First-principles data

1. Y2ZnGa [Amm2]: rev-vdW-DF2 D(E) averaged from about 0.2 eV below to about 0.2 eV above EF 1.069 states/eV per atom, average Fermi velocity 2.534 10⁵ m/s
2. α-Ta2C [P-3m1], +3.6% shear strain between [11-20] and [1-100]: WC D(E) averaged from about 0.2 eV below to about 0.2 eV above EF 0.244 states/eV per atom
3. Au3Ag2 [C2/m], +2.4% biaxial strain in the (001) plane, other dimensions held: r²SCAN+rVV10 D(E) averaged from about 0.2 eV below to about 0.2 eV above EF 0.255 states/eV per atom, energy difference ΔE with respect to the unstrained lattice 17.01 meV/atom, average of the two in-plane principal stresses (tension taken as positive) 6.177 GPa
4. GeRuZr2 [P21/m]: AM05 D(E) averaged from about 0.2 eV below to about 0.2 eV above EF 0.562 states/eV per atom
5. FeB-type titanium monosilicide, +1.12% [100]/[010] shear strain: DFT-LDA D(E) averaged from about 0.2 eV below to about 0.2 eV above EF 0.316 states/eV per atom, energy difference ΔE with respect to the unstrained lattice 0.924 meV/atom, shear stress 1.861 GPa
6. AlPd2V [Fm-3m]: LDA (VWN) (remark: not the ground state) D(E) averaged from about 0.2 eV below to about 0.2 eV above EF 1.308 states/eV per atom, average Fermi velocity 2.116 10⁵ m/s, spin polarization near EF 44.73 %, maximum atom-resolved spin moment 1.262 μ_B
7. AlCaSb [I4/mmm]: DFT (r2SCAN) D(E) averaged from about 0.2 eV below to about 0.2 eV above EF 0.443 states/eV per atom
8. CF3Hf4 [Pm-3m]: hybrid DFT (HSE06) D(E) averaged from about 0.2 eV below to about 0.2 eV above EF 0.395 states/eV per atom
9. Sc2Te3 (scandium(III) telluride) [C2/c]: rev-vdW-DF2 D(E) averaged from about 0.2 eV below to about 0.2 eV above EF 0.037 states/eV per atom
10. TaW5 [Cmmm], at 3 GPa: DFT (PBEsol) D(E) averaged from about 0.2 eV below to about 0.2 eV above EF 0.377 states/eV per atom
11. Ag5Cu3 [P4/mmm], uniaxial strain ∥ [110]: +1.5%: DFT-LDA D(E) averaged from about 0.2 eV below to about 0.2 eV above EF 0.280 states/eV per atom
12. AlAs2In3Sb2 [R3m], +1.2% (0001) biaxial strain: DFT (PBEsol) D(E) averaged from about 0.2 eV below to about 0.2 eV above EF 0.041 states/eV per atom, energy difference ΔE with respect to the unstrained lattice 2.647 meV/atom, average of the two in-plane principal stresses (tension taken as positive) 1.163 GPa